Calculated properties

| Formula | System | Functional | Remark | Result |
|---|---|---|---|---|
| bare TiN(100) | reaction [C4H9S]* + Ru(EtCp)(NC4H4) → EtCp* + [C4H9S]Ru(NC4H4) (Ru(EtCp)(NC4H4) = (ethylcyclopentadienyl)(pyrrolyl)ruthenium) at a full inhibitor layer of butanethiol (bound by BuSH → C4H9S* + ½ H2; 5.6 per nm²), less one molecule per cell,, 1.78 nm² cell | rev-vdW-DF2//r2SCAN+rVV10 | not checked against measurements; from a constrained structure, not a true saddle; its electronic state is in doubt; the reference layer relaxed to a lower form | transition-state energy (relative to the separated reactants) 4.23 eV; activation barrier (from the adsorbed state) 4.71 eV |
| methylated amorphous SiO2 as a model for SiOCH, with 2.8 Si–CH3 nm⁻² and 1.4 OH nm⁻² | reaction O-H* + Ru(EtCp)(NC4H4) → O-Ru(NC4H4)* + EtCpH (Ru(EtCp)(NC4H4) = (ethylcyclopentadienyl)(pyrrolyl)ruthenium), 1.45 nm² surface unit cell, gas-phase pressure of 10 Pa | transition-state theory on r2SCAN+rVV10 | this method missed its lab check on sticking probabilities; a lower path may exist; one patch of a glass that a learned potential made; the product can fall back, so it assumes a further step that takes 1 s; the slab may have a lower form | log10 of the net rate per site in s⁻¹, ignoring competing reactions (150 °C) -20.6; log10 of the net rate per site in s⁻¹, ignoring competing reactions (250 °C) -17.6; log10 of the net rate per site in s⁻¹, ignoring competing reactions (350 °C) -14.2; log10 of the net rate per site in s⁻¹, ignoring competing reactions (450 °C) -11.8 |
| clean Cu(111) | bis(cyclopentadienyl)nickel adsorbed on a full inhibitor layer of aniline (bound by aniline → C6H6N* + ½ H2; 5.4 per nm²), 1.48 nm² of surface per supercell | optB88-vdW//r2SCAN+rVV10 | not checked against measurements | molecular adsorption energy (negative if bound) -0.54 eV |
| a-HfO2 (6.7 OH nm⁻²) bearing O-Ru(cymene)(chd·H)* from O-H* + Ru(cymene)(chd) → O-Ru(cymene)(chd·H)* | reaction Ru(cymene)(chd·H)* + H2 → RuH(cymene)(chd·H)* + H* (with that H on an atom that held the fragment), 1.19 nm² surface unit cell, gas-phase pressure of 10 Pa | transition-state theory on ωB97M-V//r2SCAN+rVV10 | not checked against measurements; a lower path may exist; one patch of a glass that a learned potential made; with estimated vibrations | log10 of the rate constant of the reaction from the adsorbed state in s⁻¹ (250 °C) -5.3 |
| bare W(110) | reaction C4H4N* + H2O → pyrrole + OH* at a full inhibitor layer of pyrrole (bound by pyrrole → C4H4N* + ½ H2; 4.7 per nm²), 1.48 nm² cell, gas at 10 Pa | transition-state theory on rev-vdW-DF2//r2SCAN+rVV10 | r2SCAN+rVV10 missed its lab check on layers' densities and losses; the loss may only thin the layer | log10 of the net rate per site in s⁻¹, ignoring competing reactions (150 °C) -2.7; log10 of the net rate per site in s⁻¹, ignoring competing reactions (250 °C) -2.1; log10 of the net rate per site in s⁻¹, ignoring competing reactions (350 °C) -1.7; log10 of the net rate per site in s⁻¹, ignoring competing reactions (450 °C) -1.4 |
| hydroxylated m-ZrO2(-111) at a bridging OH density of 4.5 per nm², functionalised by O-H* + MoOCl4 → O-MoOCl3* + HCl | reaction MoOCl3* + H2 → MoHCl3(OH)*, 1.33 nm² of surface per supercell | r2SCAN+rVV10 | - | length of the new H-O bond in the product 0.96 Å; length of the new Mo-H bond in the product 1.66 Å |
| bare Ru(0001) | tetrakis(dimethylamido)hafnium adsorbed on a full inhibitor layer of p-toluidine (bound by toluidine → C7H8N* + ½ H2; 1.9 per nm²), 1.57 nm² cell | r2SCAN+rVV10 | - | shortest distance from the molecule's H to an inhibitor's H 2.18 Å; height of the precursor's Hf above the undisturbed layer's top heavy atom 3.0 Å; net Bader charge of the adsorbed molecule 0.02 e |
| bare Mo(110) | H2 adsorbed on a full inhibitor layer of butanoic acid (bound by nPrCOOH → C4H7O* + O* + ½ H2; 3.9 per nm²), 1.54 nm² cell, gas at 10 Pa | transition-state theory on rev-vdW-DF2//r2SCAN+rVV10 | r2SCAN+rVV10 missed its lab check on layers' densities and losses | log10 of the equilibrium fractional coverage by the intact molecule, ignoring reactions (250 °C) -11.7 |
| bare β-Mo2N(001) | reaction MoCl5 → MoCl4* + Cl*, 1.44 nm² cell, gas at 10 Pa | transition-state theory on optB88-vdW//r2SCAN+rVV10 | r2SCAN+rVV10 missed its lab check on sticking probabilities; its electronic state is in doubt; r2SCAN+rVV10's magnetism here may be an artefact; the slab has a lower form | Arrhenius activation energy of the reaction from the adsorbed state (250 °C) 0.29 eV; log10 of the rate constant of the reaction from the adsorbed state in s⁻¹ (250 °C) 10.1; log10 of the reverse rate constant in s⁻¹ (250 °C) 5.5; log10 of the reaction probability per collision (250 °C) 0.0 |
| Si0.5Ge0.5(100) with OH on the Si end and H on the Ge end of each dimer, placed on alternate sides of the row | MoO2Cl2 adsorbed, 1.22 nm² of surface per supercell | r2SCAN+rVV10 | a lower, reacted state exists; one random arrangement of the alloy | shortest distance from the molecule's Mo to the surface's O 2.36 Å; shortest distance from the molecule's O to the surface's H 1.96 Å; shortest distance from the molecule's Cl to the surface's H 2.57 Å |
| buckled-dimer p(2×2) phase of the clean (100) face of germanium | reaction Si2H6 → SiH3* + SiH3*, 1.28 nm² of surface per supercell | r2SCAN+rVV10 | not checked against measurements | reaction energy (from the separated reactants to the adsorbed products) -1.75 eV |
| H-capped silicon (100)-(2×1) surface, one H on each atom of the dimers | reaction Si-H* + Hf(OiPr)4 → Si-OiPr* + HfH(OiPr)3 (Hf(OiPr)4 = tetraisopropoxohafnium), 2.36 nm² of surface per supercell | optB88-vdW//r2SCAN+rVV10 | r2SCAN+rVV10 missed its lab check on barriers | activation barrier (from the adsorbed state) 0.92 eV; transition-state energy (relative to the separated reactants) -0.11 eV |
| a-Si3N4 (F: 4.3 nm⁻², NH: 4.3 nm⁻²) | reaction Mo(PhEt)2 → Mo(PhEt)* + PhEt (Mo(PhEt)2 = bis(ethylbenzene)molybdenum), 1.16 nm² of surface per supercell | r2SCAN+rVV10 | this method missed its lab check on barriers; a lower path may exist; crowded by its periodic images; from a constrained structure, not a true saddle; its edge-sharing tetrahedra may be unusually reactive; one patch of a glass that a learned potential made; the slab has a lower form | activation barrier (from the adsorbed state) 1.96 eV |
| amorphous MoO3 with 4.1 OH/nm² (model of the native oxide on Mo) | reaction Ru(tmm)(CO)3 → Ru(tmm)(CO)2* + CO (Ru(tmm)(CO)3 = tricarbonyl(trimethylenemethane)ruthenium) at a full inhibitor layer of butanethiol (bound by BuSH + OH* → C4H9S* + H2O; 4.1 per nm²), 1.46 nm² of surface per supercell | rev-vdW-DF2//r2SCAN+rVV10 | not checked against measurements; one patch of a glass that a learned potential made | reaction energy (from the separated reactants to the adsorbed products) 1.30 eV |